{"compound": "P4̄m2 AlInP₂(100) [zincblende (110)] on a Fm3̄m LuN(100) substrate", "method": "r2SCAN+rVV10", "work of separation [J/m²]": 0.83, "shortest nearest-neighbour distance across the interface [Å]": 1.96, "dipole-induced potential shift at the interface [eV]": 2.19}
{"compound": "NbRh₃ on top of AlGaN₂(101̄0)", "method": "r2SCAN with HSE06 band edges", "remark": "this method failed its lab check", "n-type Schottky barrier height [eV]": 1.86, "p-type Schottky barrier height [eV]": 2.32}
{"compound": "P6₃/mcm Hf₅Al₃N(0001) on a P6₃mc CdS(101̄0) substrate", "method": "r2SCAN+rVV10", "remark": "this method failed a lab check: work of separation", "work of separation [J/m²]": 2.47}
{"compound": "HgZnSe (25% Hg)/ZnSe heterostructure (substrate: ZnSe(001))", "method": "HSE06 + spin-orbit coupling", "conduction band lineup (ZnSe measured from Hg₀.₂₅Zn₀.₇₅Se) [eV]": 0.608, "valence band lineup (Hg₀.₂₅Zn₀.₇₅Se measured from ZnSe) [eV]": 0.257, "calculated bandgap of Hg₀.₂₅Zn₀.₇₅Se [eV]": 1.459, "calculated bandgap of ZnSe [eV]": 2.323}
{"compound": "F4̄3m TiCoSb(110)/Fm3̄m KCl(100) heterostructure", "method": "r2SCAN+rVV10 with HSE06 band edges", "valence band lineup (TiCoSb measured from KCl) [eV]": 4.88, "conduction band lineup (TiCoSb measured from KCl) [eV]": -0.31}
{"compound": "Mg_Ge or Mg_Si at the Ge/Si₀.₂₅Ge₀.₇₅(001) heterointerface", "system": "1.59 × 10¹⁴ atoms per square centimeter", "method": "r²SCAN", "remark": "the alloy is an ordered stand-in", "E(solute at interface) − E(solute in bulk Si₀.₂₅Ge₀.₇₅) [eV]": -0.21, "ΔE_seg (bulk Ge → interface) [eV]": 0.02, "partitioning energy (bulk Ge minus bulk Si₀.₂₅Ge₀.₇₅) [eV]": -0.23}
{"compound": "β-AlGaO₃/β-Al₁.₂₅In₀.₂₅Ga₀.₅O₃ heterostructure (substrate: β-Al₁.₂₅In₀.₂₅Ga₀.₅O₃(001))", "method": "a dielectric-dependent hybrid + spin-orbit coupling", "remark": "this method failed a lab check: barrier for holes", "valence band lineup (β-AlGaO₃ measured from β-Al₁.₂₅In₀.₂₅Ga₀.₅O₃) [eV]": 0.077}
{"compound": "largely disordered Sr₃Rh gate on amorphous ZrO₂", "method": "r2SCAN with HSE06 band edges", "remark": "a learned potential made the glass; doubtful", "p-type Schottky barrier height [eV]": 4.426}
{"compound": "YH₂ on top of diamond(100)", "method": "r²SCAN", "γ_int [J/m²]": 2.81}
{"compound": "P42/mnm RuIn3(101) on F-43m GaAs(110)", "method": "r2SCAN+rVV10", "work of separation [J/m²]": 1.39, "shortest nearest-neighbour distance across the interface [Å]": 2.52, "dipole-induced potential shift at the interface [eV]": -0.50}
{"compound": "Cd(0001) on MoSi-ended Mo5Si3(110) (W5Si3 structure)", "method": "r2SCAN+rVV10", "work of separation [J/m²]": 2.22, "interfacial work of adhesion (bounded above by 2γ of the metal) [J/m²]": 0.92, "angle of contact [deg]": 0, "interface spacing [Å]": 2.25}
{"compound": "P-4m2 AlGaAs2(112) [zincblende (110)] on P63/mmc MoSe2(0001)", "method": "r2SCAN+rVV10 with HSE06 band edges", "valence band lineup (AlGaAs₂ measured from MoSe₂) [eV]": -0.18, "conduction band lineup (AlGaAs₂ measured from MoSe₂) [eV]": 0.17}
{"compound": "Fm3̄m K₂S(110) on a Fm3̄m MgO(100) substrate", "method": "r2SCAN+rVV10", "work of separation [J/m²]": 0.36, "shortest nearest-neighbour distance across the interface [Å]": 2.74, "dipole-induced potential shift at the interface [eV]": -0.49}
{"compound": "Fm3̄m PbSe(111)/R3̄ Zn₂SiO₄(213̄1) heterostructure", "method": "r2SCAN+rVV10 with HSE06 band edges", "valence band lineup (PbSe measured from Zn₂SiO₄) [eV]": 3.31}
{"compound": "P3̄m1 Ge₂Sb₂Te₅(0001)/I4/mmm Ba₄Sb₂O(001) heterostructure", "method": "r2SCAN+rVV10 with HSE06 band edges", "valence band lineup (Ge₂Sb₂Te₅ measured from Ba₄Sb₂O) [eV]": -0.59, "conduction band lineup (Ge₂Sb₂Te₅ measured from Ba₄Sb₂O) [eV]": -1.22}
{"compound": "amorphous Y₂O₃/Si(100) interface", "method": "r2SCAN with hybrid band edges", "remark": "a learned potential made the glass; this method failed its lab check", "valence band lineup (Si measured from Y₂O₃) [eV]": 2.94, "Ec(Y₂O₃) − Ev(Si) [eV]": 2.65, "expt.": "the interface of Si with Y2O3: valence band offset = 1.6 eV (in size, film, XPS)"}
{"compound": "YOF(0001) covered by Re(0001)", "method": "r2SCAN+rVV10 with HSE06 band edges", "n-type Schottky barrier height [eV]": 3.04}
{"compound": "Ti₅Si₃(101̄1)/Si(001) contact with Sn dopant atoms on interfacial Si sites", "system": "1.69 × 10¹⁴ atoms per square centimeter", "method": "HSE06", "remark": "another sort of site lies lower; an idealized interface; the same calculation in r2SCAN failed its lab check", "electron injection barrier at the contact [eV]": 0.16, "SBH for holes [eV]": 0.99}
{"compound": "La₂O₃(0001) covered by Ni(001)", "method": "r2SCAN+rVV10", "remark": "this method failed a lab check: a work of adhesion's change between two substrates", "work of separation [J/m²]": 1.52, "interfacial work of adhesion (bounded above by 2γ of the metal) [J/m²]": 1.52, "angle of contact [deg]": 119}
{"compound": "YF₃(111) covered by Au(001)", "method": "r2SCAN+rVV10 with HSE06 band edges", "n-type Schottky barrier height [eV]": 4.86}
{"compound": "ZnTe/CdSSe (25% Se) heterostructure (substrate: ZnTe(001))", "method": "HSE06 + spin-orbit coupling", "conduction band lineup (CdS₀.₇₅Se₀.₂₅ measured from ZnTe) [eV]": -1.274, "valence band lineup (ZnTe measured from CdS₀.₇₅Se₀.₂₅) [eV]": 1.025, "calculated bandgap of ZnTe [eV]": 1.989, "calculated bandgap of CdS₀.₇₅Se₀.₂₅ [eV]": 1.740}
{"compound": "PtSn₂ on top of Ge(110)", "method": "r2SCAN with HSE06 band edges", "remark": "this method failed its lab check", "n-type Schottky barrier height [eV]": 0.65, "p-type Schottky barrier height [eV]": 0.01}
{"compound": "β-(Al0.25Ga0.75)2O3/β-Al1.5In0.25Ga0.25O3 heterostructure (substrate: β-(Al0.25Ga0.75)2O3(001))", "method": "a dielectric-dependent hybrid + spin-orbit coupling", "conduction band lineup (β-Al1.5In0.25Ga0.25O3 measured from β-(Al0.25Ga0.75)2O3) [eV]": 0.471, "calculated bandgap of β-(Al0.25Ga0.75)2O3 [eV]": 5.547, "calculated bandgap of β-Al₁.₅In₀.₂₅Ga₀.₂₅O₃ [eV]": 6.307}
{"compound": "CoSi₂ on top of diamond(110)", "method": "r²SCAN", "γ_int [J/m²]": 4.23}